* In<sub>5</sub>AlP<sub>5</sub>As (Cm), point defect Se<sub>P</sub> (site 1 of 5), 1 of 15 replaced: EV93 calculated max. energy gap near E<sub>F</sub> 1.169 eV, calculated energy gap between occupied and unoccupied states 0.000 eV